DFT results

crystal; theory; remark; activation barrier from the adsorbed reactant [eV]
reaction MoCp(CO)* → Mo(CO)* + (Cp)* on Mo(111); rev-vdW-DF2; this method missed its lab check; 0.73